DFT results

r2SCAN+rVV10 predicts that Ni4Pd [I4/m] has a shear modulus of 89 GPa and a Young's modulus of 236 GPa.